Computed values

Within HSE06, Si on Ge's site next to a vacancy of O in rutile GeO2 (space group P42/mnm) (charge +1, spin 1/2, about C2v symmetry, nucleus: Ge with 5 O at 1.83 to 1.90 Å, with the most spin, mean of 2 alike) (remark: this charge is never the stable one) is found to have a ⁷³Ge quadrupolar coupling constant of 18.3 MHz, an asymmetry parameter η of 0.40, a Voronoi atomic spin population ρ of 0.235 electrons, a PAW-sphere s spin population of the atom of 0.060 electrons, a local p-channel spin population (PAW-sphere projection) of 0.052 electrons and an atomic d spin population ρ<sub>d</sub> (PAW sphere) of 0.013 electrons.